Simulation summary

crystal & symmetry & system & functional & calculated smallest direct gap [eV] \\
\hline
Au1 Ca1 Sc1 Te3 & P21/m & (110) slab, d_slab = 10.9 Å & DFT-PBEsol & 0.796 \\